With rev-vdW-DF2, we obtain for HfCp(NMe2)3 adsorbed on Ru(0001), with a quarter layer of O in hcp hollows (2×2) (coverage 0.99 per nm², intact) a shortest adsorbate–surface Hf–O distance of 2.19 Å.
Calculations on HfF4 adsorbed on TiN(111), with a full layer of O in the places of the next N (coverage 1.08 per nm², intact) with vdW-DF2 (remark: partly dissociated, with a bond stretched by over 18%; an idealized termination; at best metastable, as a reacted form is lower in r2SCAN+rVV10; a bond of the surface opens) yield a shortest adsorbate–surface Hf–O distance of 2.12 Å.